We ran TASK on r2SCAN geometries on rutile-phase GeO$_2$ (space group P42/mnm) with 4.17% of the Ge atoms replaced by Ta (1.5×10²¹ cm⁻³) (without spin-orbit coupling, periodic arrangement of neutral dopant atoms, undoped bulk r2SCAN cell dimensions) (remark: not checked against measurements) and found that its valence-band shift ΔE$_v$ relative to the undoped crystal, aligned at the host cores is -0.023 eV, its unfolded weight at the valence band edge E$_v$ is 99 %, its Ta character of the VBM is 0.1 %, its valence band edge spin splitting (minority minus majority) is -0.004 eV, its ΔE$_{CBM}$ (doped minus undoped, host cores aligned) is 0.193 eV and its remaining spectral weight at the bottom of the conduction band is 87 %.
We ran LAK on r2SCAN geometries on heavily Sn-doped Si$_3$Ge (P-4m2) with 0.521% substitution on the Si sublattice (1.9×10²⁰ cm⁻³) (ordered alloy host, neutral periodic dopants, site surrounded by 2 Si and 2 Ge, undoped r2SCAN lattice kept, Wyckoff site symmetry mm2, no SOC) (remark: not checked against measurements; another form is close in energy, and other methods may prefer it) and found that its valence-band shift ΔE$_v$ relative to the undoped crystal, aligned at the host cores is 0.010 eV, its unfolded weight at the valence band edge E$_v$ is 99 %, its Sn character of the VBM is 1.2 %, its ΔE$_{CBM}$ (doped minus undoped, host cores aligned) is -0.001 eV, its remaining spectral weight at the bottom of the conduction band is 100 % and its percentage contribution of tin to the conduction band minimum (CBM) is 0.5 %.
When F-substituted α-Ga$_2$O$_3$ (R-3c) ([F] = 1.3×10²¹ cm⁻³, 2.08% of O sites) (without spin-orbit coupling, periodic arrangement of neutral dopant atoms, undoped bulk r2SCAN cell dimensions) is calculated with LAK on r2SCAN geometries (remark: not checked against measurements), the valence-band shift ΔE$_v$ relative to the undoped crystal, aligned at the host cores is -0.041 eV, the unfolded weight at the valence band edge E$_v$ is 95 %, the F character of the VBM is 0.1 %, the ΔE$_{CBM}$ (doped minus undoped, host cores aligned) is -0.107 eV, the remaining spectral weight at the bottom of the conduction band is 99 % and the percentage contribution of fluorine to the conduction band minimum (CBM) is 0.5 %.
We ran LAK on r2SCAN geometries on ZnO (P63mc) at a doping level of 2.6×10²¹ cm⁻³ (6.25% substitution of Zn by Tl) (without spin-orbit coupling, periodic arrangement of neutral dopant atoms, undoped bulk r2SCAN cell dimensions) (remark: not checked against measurements) and found that its valence-band shift ΔE$_v$ relative to the undoped crystal, aligned at the host cores is 0.019 eV, its unfolded weight at the valence band edge E$_v$ is 87 %, its Tl character of the VBM is 0.3 %, its ΔE$_{CBM}$ (doped minus undoped, host cores aligned) is -0.736 eV, its remaining spectral weight at the bottom of the conduction band is 78 % and its percentage contribution of thallium to the conduction band minimum (CBM) is 23 %.
When 2H-MoS$_2$ (P63/mmc) with a substitutional Cl_S density of 5.8×10²⁰ cm⁻³ (1.56% of the S sublattice) (bulk vdW solid, neutral dopant array, undoped-host lattice parameters from r2SCAN+rVV10, site point group m, SOC off) is calculated with LAK on r2SCAN+rVV10 geometries (remark: not checked against measurements; another form is close in energy, and other methods may prefer it), the valence-band shift ΔE$_v$ relative to the undoped crystal, aligned at the host cores is -0.013 eV, the unfolded weight at the valence band edge E$_v$ is 99 %, the Cl character of the VBM is 0.2 %, the valence band edge spin splitting (minority minus majority) is 0.019 eV, the ΔE$_{CBM}$ (doped minus undoped, host cores aligned) is -0.019 eV and the remaining spectral weight at the bottom of the conduction band is 75 %.
When In$_2$O$_3$:S (Ia-3, [S] = 4.8×10²⁰ cm⁻³, 1.04% of O sites) (without spin-orbit coupling, periodic arrangement of neutral dopant atoms, undoped bulk r2SCAN cell dimensions) is calculated with LAK on r2SCAN geometries (remark: not checked against measurements), the valence-band shift ΔE$_v$ relative to the undoped crystal, aligned at the host cores is -0.007 eV, the unfolded weight at the valence band edge E$_v$ is 95 %, the S character of the VBM is 2.1 %, the ΔE$_{CBM}$ (doped minus undoped, host cores aligned) is 0.046 eV, the remaining spectral weight at the bottom of the conduction band is 99 % and the percentage contribution of sulfur to the conduction band minimum (CBM) is 0.6 %.
When GaSb (F-43m) with C replacing 1.56% of the Ga atoms (2.7×10²⁰ cm⁻³) (neutral dopants in a periodic supercell, lattice constants fixed at the undoped r2SCAN+rVV10 values, without SOC) is calculated with TASK on r2SCAN geometries (remark: not checked against measurements), the valence-band shift ΔE$_v$ relative to the undoped crystal, aligned at the host cores is -0.018 eV, the unfolded weight at the valence band edge E$_v$ is 98 % and the C character of the VBM is 0.3 %.
When ZnSe (F-43m) with Cl replacing 1.56% of the Se atoms (3.4×10²⁰ cm⁻³) (without spin-orbit coupling, periodic arrangement of neutral dopant atoms, undoped bulk r2SCAN cell dimensions) is calculated with TASK on r2SCAN geometries (remark: not checked against measurements), the valence-band shift ΔE$_v$ relative to the undoped crystal, aligned at the host cores is -0.031 eV, the unfolded weight at the valence band edge E$_v$ is 96 %, the Cl character of the VBM is 0.1 %, the ΔE$_{CBM}$ (doped minus undoped, host cores aligned) is -0.071 eV, the remaining spectral weight at the bottom of the conduction band is 99 % and the percentage contribution of chlorine to the conduction band minimum (CBM) is 0.8 %.
When InAlP2 (P-4m2) with Sn on 6.25% of the In sites (6.8×10²⁰ cm⁻³) (ordered alloy, periodic array of neutral dopants, at the undoped r2SCAN lattice, no spin-orbit coupling) is calculated with r2SCAN (remark: not checked against measurements; its carriers are neither clearly free nor bound), the valence-band shift ΔE$_v$ relative to the undoped crystal, aligned at the host cores is -0.032 eV, the unfolded weight at the valence band edge E$_v$ is 99 %, the Sn character of the VBM is 0.6 %, the valence band edge spin splitting (minority minus majority) is 0.006 eV, the ΔE$_{CBM}$ (doped minus undoped, host cores aligned) is -0.064 eV and the remaining spectral weight at the bottom of the conduction band is 99 %.
When R3m InGaZnO$_4$ with 11.1% of the Zn atoms replaced by Lu (1.4×10²¹ cm⁻³) (host crystal with unmixed Ga and Zn layers at its undoped r2SCAN lattice constants, regularly spaced neutral dopants, without spin-orbit effects) is calculated with HSE06 on r2SCAN geometries (remark: not checked against measurements), the valence-band shift ΔE$_v$ relative to the undoped crystal, aligned at the host cores is -0.166 eV, the unfolded weight at the valence band edge E$_v$ is 73 %, the Lu character of the VBM is 0.5 %, the ΔE$_{CBM}$ (doped minus undoped, host cores aligned) is -0.147 eV, the remaining spectral weight at the bottom of the conduction band is 99 % and the percentage contribution of lutetium to the conduction band minimum (CBM) is 1.4 %.
We ran LAK on r2SCAN geometries on hexagonal wurtzite-phase CdS, space group P6₃mc (No. 186), with Cl on 6.25% of the S sites (1.2×10^21 cm^-3) (neutral dopants in a periodic supercell, lattice constants fixed at the undoped r2SCAN+rVV10 values, without SOC) (remark: not checked against measurements) and found that its valence-band shift ΔE$_v$ relative to the undoped crystal, aligned at the host cores is -0.047 eV, its unfolded weight at the valence band edge E$_v$ is 86 %, its Cl character of the VBM is 0.3 %, its ΔE$_{CBM}$ (doped minus undoped, host cores aligned) is -0.149 eV, its remaining spectral weight at the bottom of the conduction band is 97 % and its percentage contribution of chlorine to the conduction band minimum (CBM) is 2.5 %.
When InSb (F-43m) with Sn replacing 3.12% of the Sb atoms (4.5×10²⁰ cm⁻³) (neutral dopants in a periodic supercell, lattice constants fixed at the undoped r2SCAN+rVV10 values, without SOC) is calculated with LAK on r2SCAN geometries (remark: not checked against measurements), the valence-band shift ΔE$_v$ relative to the undoped crystal, aligned at the host cores is 0.096 eV, the unfolded weight at the valence band edge E$_v$ is 95 %, the Sn character of the VBM is 4.7 %, the ΔE$_{CBM}$ (doped minus undoped, host cores aligned) is 0.063 eV, the remaining spectral weight at the bottom of the conduction band is 98 % and the percentage contribution of tin to the conduction band minimum (CBM) is 1.1 %.